Q: What does RPBE give for Hf₂SnSiO₈ [Pmm2] (remark: doubtful: it includes the strain energy of another functional's geometry)?
A: The mixing energy relative to HfSiO₄ and HfSnO₄ in the Pmma structure is 0.929 meV per atom.